Ca5LaN4 (C2/m), (100)-oriented surface, 7.6 Å thin film / hybrid DFT (HSE06) (remark: doubtful: it includes the strain energy of another functional's geometry) / surface energy σ 0.61 J/m2
Sn5GeSe6 (C2/m), (010)-oriented surface, 12.5 Å thin film / HSE12s / VBM depth below vacuum 4.82 eV
Mo2Cr3Fe (R-3m), tungsten incorporated on the molybdenum sublattice, on 1 of 8 sublattice sites / mTASK / density of electronic states g(E) within roughly 0.4 eV on either side of the Fermi level 1.174 states/eV per atom
monocalcium aluminate (CaAl2O4) (P21/m) / GW (G0W0 from HSE06) / computed width of the largest electronic gap close to EF 8.060 eV / computed energy of the lowest unoccupied state relative to the highest occupied state 8.060 eV
TaNb4Mo5 (P4/mmm) / DFT (PBEsol) / bulk modulus 237 GPa
Ag2HgSiSe2Te2 (C2), neutral silver self-interstitial, vs. pure elements, 32 atoms/cell / DFT (r2SCAN) (remark: doubtful) / energy of formation 0.98 eV
Sc2GeTe4 (P-1), (001)-oriented surface, 19.2 Å thin film / HSE03+SOC / electron affinity (EA) 4.56 eV
Nb5WGa2 (P-4m2) / DFT (r2SCAN) / enthalpy of formation -0.19 eV atom⁻¹
TiSn2S6 (P-31m) / DFT (LDA) (remark: doubtful: the cell and its end members may not have kept one structure) / excess enthalpy over a mechanical mixture of P-3m1 SnS2 and P-3m1 TiS2 98.44 meV/atom
V4Ru8GaSi3 (Pmmm) / MACE-MPA-0 (machine-learned potential) / enthalpy of formation -0.49 eV atom⁻¹
Ta3Ru4Cu (Pmmm), neutral vacancy on the ruthenium sublattice (next to 2 Cu, 6 Ru and 6 Ta), vs. pure elements, 32 atoms/cell / DFT (r2SCAN) / energy of formation 2.28 eV
tungsten (W) (Pm-3n), substitutional palladium dopant (12-fold site), on 1 of 32 sublattice sites / DFT (r2SCAN) / density of electronic states g(E) within roughly 0.4 eV on either side of the Fermi level 0.444 states/eV per atom